Simulation summary

When triclinic NaCu₂HfCl₈ (space group P-1, no. 2) is calculated with r2SCAN+rVV10, the nearest neighbours (Cu–Cl) is 2.19 Å, the nearest neighbours (Hf–Cl) is 2.43 Å and the nearest neighbours (Na–Cl) is 2.71 Å.
When rhombohedral Ca₃CoRhO₆ (space group R-3c, no. 167) is calculated with r²SCAN, the nearest neighbours (Rh–O) is 2.00 Å, the nearest neighbours (Co–O) is 2.12 Å and the nearest neighbours (Ca–O) is 2.31 Å.
When rhombohedral InGaO₃ (space group R-3, no. 148) is calculated with r²SCAN, the nearest neighbours (Ga–O) is 1.95 Å and the nearest neighbours (In–O) is 2.11 Å.
We ran r²SCAN on tetragonal BaSr₂GaO₄F (space group I4/mcm, no. 140) and found that its nearest neighbours (Ga–O) is 1.86 Å, its nearest neighbours (Sr–O) is 2.46 Å, its nearest neighbours (Sr–F) is 2.57 Å and its nearest neighbours (Ba–F) is 2.86 Å.
When tetragonal Y₂Ru (space group I4/mmm, no. 139) is calculated with r2SCAN+rVV10, the nearest neighbours (Y–Ru) is 2.91 Å.
We ran r²SCAN on monoclinic BaTi₅O₁₁ (space group P2₁/c, no. 14) and found that its nearest neighbours (Ti–O) is 1.79 Å and its nearest neighbours (Ba–O) is 2.67 Å.
We ran r²SCAN on chalcopyrite BeGeP₂ and found that its nearest neighbours (Be–P) is 2.17 Å and its nearest neighbours (Ge–P) is 2.33 Å.
We ran r2SCAN+rVV10 on monoclinic TlUO₃Cl (space group P2₁/m, no. 11) and found that its nearest neighbours (U–O) is 1.82 Å, its nearest neighbours (Tl–O) is 2.81 Å and its nearest neighbours (O–Cl) is 2.94 Å.
When orthorhombic BaSr₂Au (space group Cmcm, no. 63) is calculated with r2SCAN+rVV10, the nearest neighbours (Sr–Au) is 3.26 Å and the nearest neighbours (Ba–Au) is 3.27 Å.
We ran r2SCAN+U on monoclinic Ti₄CO₅ (space group C2/m, no. 12) and found that its nearest neighbours (Ti–O) is 1.91 Å and its nearest neighbours (Ti–C) is 2.08 Å.
We ran r2SCAN+rVV10 on monoclinic IrBi₂ (space group C2/m, no. 12) and found that its nearest neighbours (Ir–Bi) is 2.71 Å.
We ran r2SCAN+rVV10 on CdTeAt (space group C2/m) and found that its nearest neighbours (Te–Te) is 2.81 Å, its nearest neighbours (Cd–Te) is 2.83 Å and its nearest neighbours (Cd–At) is 2.92 Å.